Calculated properties

Calculations on the etch step (*O)SiF3 + *Si-F → *O-*Si + SiF4(g) (SiF4 leaving, with a neighbour's F; once the site has reacted with 2 HF) on amorphous SiO2 with 4.1 F per nm² (at the Si that starts bonded to F at 1.56, F at 1.57, F at 1.57 and O at 1.60 Å, whose 1.60 Å bond breaks, 1.45 nm² cell) with transition-state theory on r2SCAN+rVV10 (remark: this method missed its lab check on barriers; one patch of a glass that a learned potential made; one site of one small amorphous model; the surface is metastable, as it has a lower form) yield a log10(k/s⁻¹) for barrier crossing at 25 °C of -45.5, a log10(k/s⁻¹) for barrier crossing at 250 °C of -21.2 and a log10(k/s⁻¹) for barrier crossing at 600 °C of -8.2.